Simulation summary

Within DFT (r2SCAN), calcium thallium bromide (CaTl2Br4) (C2/m) (remark: without LO-TO splitting) is found to have a highest Γ-point phonon frequency of 199 1/cm.
Within PET-OMat-S (machine-learned potential), the Ti-Nb-Ru-Al compound TiNbRuAl5 (P4/mmm) (remark: without LO-TO splitting) is found to have a highest Γ-point phonon frequency of 356 1/cm.